Formula & Symmetry & System & Functional & Result \\
\hline
Zr2Pd4ZnAl & P-3m1 & neutral Zn vacancy, 72-atom cell & r2SCAN & average outward displacement of the defect's nearest neighbors -0.079 Å; maximum host-atom displacement Δr$_{max}$ 0.082 Å \\
Fe10Ga5Sn & Immm & - & PBEsol & net spin moment 1.20 μB/atom \\
Cs2SnHgBr6 & R-3 & - & WC & calculated largest energy gap near the Fermi level 0.232 eV; calculated HOMO-LUMO energy gap ΔE$_{HL}$ 0.232 eV \\
InAlSe$_{2}$(001) & C2/c, no. 15 & slab thickness = 12.3 Å & PET-OMat-S (machine-learned potential) & γ$_{surf}$ 0.35 J m-2 \\